Compound & Space group & Functional & Result \\
\hline
Zn$_2$Ni$_9$Y & R$\bar{3}$m & DFT (r2SCAN) & Y local moment -0.05 μ_B \\
Sr2MgPuO6 & P21/c & r2SCAN+U & Pu local moment 2.09 μ_B \\
Co$_4$Mn$_3$Cr & I4/mmm & DFT (r2SCAN) & Cr local moment -2.45 μ_B; Co local moment 1.55 μ_B \\
PuRb$_2$Br$_4$F$_2$ & C2/m & r2SCAN+rVV10 & Pu local moment 3.48 μ_B \\
PuNpSc$_2$O$_8$ & Cmmm & r2SCAN+U & Np local moment 1.11 μ_B; Pu local moment 3.47 μ_B \\
NpBiCeN$_2$ & I4mm & DFT (r2SCAN) & Ce local moment 0.25 μ_B; Bi local moment -0.07 μ_B; Np local moment 2.46 μ_B; N local moment -0.12 μ_B \\
Al$_2$PdNi$_9$ & P4/mmm & DFT (r2SCAN) & Pd local moment 0.23 μ_B; Al local moment -0.03 μ_B \\
Pt$_3$TiMg$_2$ & P4/mmm & DFT (r2SCAN) & Ti local moment 0.52 μ_B \\
Al$_2$Pt$_2$CoCrTi$_2$ & P$\bar{4}$m2 & DFT (r2SCAN) & Ti local moment 0.17 μ_B; Cr local moment -0.97 μ_B; Co local moment 1.59 μ_B \\
V6CrSi & Pm-3 & DFT (r2SCAN) & V local moment -0.21 μ_B; Cr local moment 1.74 μ_B \\
RhFe$_2$V & P4/mmm & DFT (r2SCAN) & V local moment -1.77 μ_B; Fe local moment 2.79 μ_B; Rh local moment 0.39 μ_B \\
CdMgEuP$_2$ & P3m1 & DFT (r2SCAN) & Eu local moment 6.83 μ_B \\
Fe6Zn2B & Fm-3m & DFT (r2SCAN) & Fe local moment 2.48 μ_B; Zn local moment -0.11 μ_B; B local moment -0.26 μ_B \\
ZrTa2Fe3 & P4/mmm & DFT (r2SCAN) & Zr local moment -0.30 μ_B; Ta local moment -0.04 μ_B \\
IrCoFe & I4mm & DFT (r2SCAN) & Fe local moment 3.15 μ_B; Co local moment 2.10 μ_B; Ir local moment 0.80 μ_B \\
ZnNi$_3$Fe & C2/m & DFT (r2SCAN) & Fe local moment 3.06 μ_B; Zn local moment -0.03 μ_B \\
CoMnYSi$_2$ & I$\bar{4}$m2 & DFT (r2SCAN) & Mn local moment 2.99 μ_B; Co local moment 0.51 μ_B; Si local moment -0.06 μ_B \\
CoV$_{10}$ & C2/m & DFT (r2SCAN) & Co local moment -0.83 μ_B \\
UTlCs$_2$Cl$_8$ & P2/m & r2SCAN+U & U local moment 1.12 μ_B \\
Sr$_3$Sb & Pnma & r2SCAN+rVV10 & Sb local moment 0.04 μ_B \\
VPaTlO$_5$ & C2/c & DFT (r2SCAN) & Pa local moment 0.08 μ_B; V local moment 0.67 μ_B \\
EuRuOsP2 & I-4m2 & DFT (r2SCAN) & Eu local moment 6.79 μ_B; Ru local moment -0.04 μ_B; Os local moment -0.03 μ_B \\
C$_{26}$H$_{18}$Br$_4$CuN$_4$O$_2$ & P$\bar{1}$ & r2SCAN+rVV10 & Cu local moment 0.54 μ_B \\
CdCuNaF$_6$ & P$\bar{3}$1c & DFT (r2SCAN) & Cu local moment 1.22 μ_B; F local moment 0.13 μ_B \\
RhNi$_2$ & P2$_1$/m & DFT (r2SCAN) & Rh local moment 0.74 μ_B \\
PuAgNaCl$_5$ & C2/c & r2SCAN+U & Pu local moment 4.72 μ_B \\
Pu$_3$Tl$_5$O$_{12}$ & P$\bar{6}$2m & r2SCAN+U & Pu local moment 1.69 μ_B \\
Am$_2$Se$_2$S & Cmcm & r2SCAN+rVV10 & Se local moment -0.22 μ_B; S local moment -0.18 μ_B \\
NbSc$_3$O & Pm$\bar{3}$m & DFT (r2SCAN) & Nb local moment 0.60 μ_B \\
RhSe$_3$O$_9$ & Cc & DFT (r2SCAN) & Rh local moment 0.48 μ_B \\
UNp2F11 & Ibam & r2SCAN+U & U local moment 1.73 μ_B; Np local moment 2.99 μ_B \\
Rh$_2$La$_2$O$_7$ & Fd$\bar{3}$m & DFT (r2SCAN) & Rh local moment 0.54 μ_B \\